Computed values

(11-20) MoRu surface (P-6m2, hexagonal), d_slab = 9.6 Å by PBEsol => mean nearest-neighbour distance 2.584 Å, geometric slab thickness excluding atomic radii 7.972 Å, closest atom–atom distance 2.533 Å
(010) BaSr4O5 surface (Immm, orthorhombic), d_slab = 7.8 Å by PBEsol => mean nearest-neighbour distance 2.529 Å, geometric slab thickness excluding atomic radii 5.370 Å, closest atom–atom distance 2.480 Å
(110) zinc-blende aluminum nitride surface, d_slab = 4.6 Å by r2SCAN => mean nearest-neighbour distance 1.816 Å, geometric slab thickness excluding atomic radii 3.074 Å, closest atom–atom distance 1.783 Å
(001) WGeSi surface (Cmcm, orthorhombic), d_slab = 11.5 Å by PBEsol => mean nearest-neighbour distance 2.561 Å, geometric slab thickness excluding atomic radii 9.706 Å, closest atom–atom distance 2.502 Å
(001) NiAl2 surface (Immm, orthorhombic), d_slab = 4.0 Å by PBE => mean nearest-neighbour distance 2.613 Å, geometric slab thickness excluding atomic radii 2.638 Å, closest atom–atom distance 2.613 Å
BN (P-6m2), sheet, 3 layers by rev-vdW-DF2 => mean nearest-neighbour distance 1.449 Å, height difference Δz between the highest and lowest atoms 6.545 Å, average interlayer distance d 3.272 Å
half-Heusler ScPdSb (F-43m), (110) surface, 11.1 Å film by PBEsol => mean nearest-neighbour distance 2.661 Å, geometric slab thickness excluding atomic radii 9.179 Å, closest atom–atom distance 2.558 Å
copper(I) iodide (P3m1, trigonal), isolated sheet, 4-layer by PBE+D3(BJ) => mean nearest-neighbour distance 2.594 Å, height difference Δz between the highest and lowest atoms 25.18 Å, average interlayer distance d 7.107 Å
(010) CGeSi4 surface (Imm2, orthorhombic), d_slab = 5.4 Å by PBEsol => mean nearest-neighbour distance 2.141 Å, geometric slab thickness excluding atomic radii 4.548 Å, closest atom–atom distance 1.879 Å
(010) HfZrNbN3 surface (Imm2, orthorhombic), d_slab = 4.5 Å by PBE => mean nearest-neighbour distance 2.210 Å, geometric slab thickness excluding atomic radii 2.663 Å, closest atom–atom distance 2.132 Å
(100) Hf3Ti2N5 surface (C2/m, monoclinic), d_slab = 18.2 Å by PBE => mean nearest-neighbour distance 2.139 Å, geometric slab thickness excluding atomic radii 16.92 Å, closest atom–atom distance 2.016 Å
TaWMo3 (Cm), (010) surface, 8.9 Å film by PBEsol => mean nearest-neighbour distance 2.655 Å, geometric slab thickness excluding atomic radii 6.710 Å, closest atom–atom distance 2.628 Å